Computed values

r2SCAN+rVV10 gives Sn2GeCl8 (P21/c) (remark: doubtful) a mean electron mass of 2.31 m_e.

HSE06 gives monoclinic Cs$_2$Rb$_2$AgAuP$_2$ (C2, #5) a density of 4.941 g/cm³, a mean distance to the nearest neighbour of 3.002 Å, a lattice constant a of 7.881 Å, a lattice constant b of 10.68 Å, a lattice constant c of 6.418 Å and a β of the conventional cell of 90.26 °.

rVV10 gives Zr at the Sb position (next to 6 Se) in rhombohedral Sb$_2$Se$_2$Te (R3m, #160) (substitution level 1/14) a substitution energy of -2.3 eV.

r2SCAN predicts that tetragonal TiPtAuCu(100) surface (I$\bar{4}$m2, #119) (5.8 Å thick layer) has a calculated band gap of 0.0 eV.

LDA predicts that Si at the Ga position in hexagonal Sc$_{10}$Ga$_3$As$_3$ (P$\bar{6}$2m, #189) (substitution level 1/6) has a density of states within about 0.4 eV of the Fermi level of 0.780 states/eV per atom.

r2SCAN+D3(BJ)-ATM predicts that Ga at the Ag position in chalcopyrite AgAlTe$_2$ (substitution level 1/8) (remark: doubtful: it includes the strain energy of another functional's geometry) has a substitution energy of 1.2 eV.

PBEsol gives a (010)-oriented film of ordered InP$_{0.4}$Sb$_{0.6}$ (around 9 Å in thickness, indices relative to the ordered structure's axes, outermost In exchanged for Ga) (remark: doubtful) a density of states within about 0.2 eV of the Fermi level of 0.571 states/eV per atom.

LDA predicts that a 2D sheet of CuI has an electron affinity of 3.0 eV.